DFT results

Calculations on rhombohedral Al5PSb4 (R3m, no. 160) with PET-OMAD-S (machine-learned potential) yield a wavenumber of the lowest-lying optical phonon at the Brillouin zone centre (negative if imaginary) of 37.36 1/cm, an average κ_L at room temperature of 20.70 W/m·K, a κ_lat ⊥ c at room temperature of 22.91 W/m·K and an average κ_L at room temperature (isotopically pure) of 20.95 W/m·K.

With HISS, we obtain for tetragonal ScNb2Al (P4/mmm, no. 123) a wavenumber of the lowest-lying optical phonon at the Brillouin zone centre (negative if imaginary) of 175.2 1/cm.

With HSE06, we obtain for rhombohedral Ti3Si4C7 (R3m, no. 160) a wavenumber of the lowest-lying optical phonon at the Brillouin zone centre (negative if imaginary) of 50.89 1/cm.

With r2SCAN, we obtain for monoclinic Cu2InScO4 (C2/m, no. 12) a wavenumber of the lowest-lying optical phonon at the Brillouin zone centre (negative if imaginary) of 72.28 1/cm, an average κ_L at room temperature of 19.32 W/m·K and an average κ_L at room temperature (isotopically pure) of 19.63 W/m·K.

Calculations on trigonal InB3P2As2 (P3m1, no. 156) with PBEsol yield a wavenumber of the lowest-lying optical phonon at the Brillouin zone centre (negative if imaginary) of 28.62 1/cm.

With r2SCAN, we obtain for rhombohedral Lu2N (R-3m, no. 166) a wavenumber of the lowest-lying optical phonon at the Brillouin zone centre (negative if imaginary) of 104.3 1/cm, a ρ_ph(300 K) in the ab plane of 28.57 uOhm cm, a c-axis electron-phonon resistivity at room temperature of 82.74 uOhm cm, an e-ph coupling constant of 0.466 and an electron mean free path at room temperature of 4.175 nm.

Calculations on tetragonal BaMgPt2In (I-4m2, no. 119) with PBEsol yield a wavenumber of the lowest-lying optical phonon at the Brillouin zone centre (negative if imaginary) of 78.90 1/cm, a ρ_ph(300 K) in the ab plane of 16.21 uOhm cm, a c-axis electron-phonon resistivity at room temperature of 16.57 uOhm cm, an e-ph coupling constant of 0.320 and an electron mean free path at room temperature of 9.770 nm.

Calculations on orthorhombic CdZnHg2STe3 (Amm2, no. 38) (-2.4% equibiaxial strain in (001)) with rev-vdW-DF2 yield a wavenumber of the lowest-lying optical phonon at the Brillouin zone centre (negative if imaginary) of -51.68 1/cm.